Calculations on a (001)-oriented Sc₈CoNi₂ surface in C2/m (outermost layer half a layer of Sc, subsurface ScNi) with r²SCAN yield a WF of 3.11 eV.

Calculations on the (10-1) surface of Ni2VSn in C2/m (ending in 2 Ni over VSn) with r²SCAN yield a WF of 4.50 eV.

Calculations on the (100) surface of Y3RuPd2 in P4/mmm (ending in half a plane of Y over RuPd2) with r²SCAN yield a WF of 3.17 eV.

Calculations on a (110)-oriented Ca₅Mg₄Rh₄ surface in I4/m (outermost layer half a layer of Ca, subsurface Ca and Rh) with r²SCAN yield a WF of 2.61 eV.

Calculations on a (0001)-oriented Pr₅Sn₃ surface in P6₃/mcm (outermost layer 2 Pr, subsurface Pr₃Sn₃) with r²SCAN yield a WF of 2.32 eV.

Calculations on a (011)-oriented WRu₃ surface in Pmm2 (outermost layer half a layer of Ru, subsurface Ru and Ru) with r²SCAN yield a WF of 4.52 eV.

With r²SCAN, we obtain for a (010)-oriented Mn₂FeGe₃ surface in Cmmm (outermost layer half a layer of FeGe, subsurface Ge) a WF of 4.56 eV.

With r²SCAN+rVV10, we obtain for the (103) surface of NdScSb in I4/mmm (ending in Sb over Nd) a WF of 3.82 eV.

Calculations on a (001)-oriented HfZrMnRh surface in P4mm (outermost layer Zr, subsurface Mn) with r²SCAN yield a WF of 3.89 eV.

With r²SCAN, we obtain for the (100) surface of NbSiP in P4/nmm (ending in half a plane of NbSiP over NbSiP) a WF of 4.75 eV.

With r²SCAN, we obtain for the (1-13) surface of Nb3S5 in P1 (ending in 3 S (out of 5 S) over 5 Nb) a WF of 5.43 eV.

Calculations on a (10-10)-oriented SrAlSi surface in P-6m2 (outermost layer Sr, subsurface Si) with r²SCAN yield a WF of 1.71 eV.

With r²SCAN, we obtain for a (001)-oriented Zr₂₃S₃₂ surface in P1 (outermost layer Zr₃S₄, subsurface 3 Zr) a WF of 3.79 eV.

With r²SCAN, we obtain for a (010)-oriented Y₃Ge₄ surface in Cmcm (outermost layer half a layer of Ge, subsurface Y) a WF of 3.19 eV.

Calculations on a (111)-oriented filled skutterudite LaFe₄Sb₁₂ surface (outermost layer 4 Fe, subsurface 3 Sb) with r²SCAN yield a WF of 4.34 eV.

Calculations on a (100)-oriented NdCu₄Al₈ surface in I4/mmm (outermost layer half a layer of Al, subsurface NdAl₄) with r²SCAN yield a WF of 3.99 eV.

Calculations on the (111) surface of DyCu4Au in F-43m (ending in Au over Cu) with r²SCAN yield a WF of 4.55 eV.

With r²SCAN, we obtain for a (100)-oriented VW₂MnB₄ surface in Pmm2 (outermost layer WMnB₂, subsurface VWB₂) a WF of 4.36 eV.

With r²SCAN, we obtain for the (010) surface of Ba4AgZn3 in Pmm2 (ending in Ba2Zn2 over Ba2AgZn) a WF of 2.32 eV.

With r²SCAN, we obtain for a (10-11)-oriented Sc₃HfAl₈ surface in R3m (outermost layer Sc, subsurface 3 Al, Sc, Al and Hf) a WF of 3.77 eV.

Calculations on a (103)-oriented La₇GaBi₂N₂ surface in I4/mmm (outermost layer La, subsurface N, La, Bi, La and La) with r²SCAN+rVV10 yield a WF of 2.63 eV.

Calculations on a (112)-oriented Pt₃Sb surface in I4/mmm (outermost layer half a layer of Pt, subsurface Pt) with r²SCAN yield a WF of 4.91 eV.

Calculations on a (001)-oriented Nb₅Ga surface in Cmmm (outermost layer 3 Nb, subsurface Nb₂Ga) with r²SCAN yield a WF of 4.14 eV.

With r²SCAN, we obtain for the (100) surface of Pd3Bi in Pmma (ending in Pd3Bi over Pd3Bi) a WF of 4.54 eV.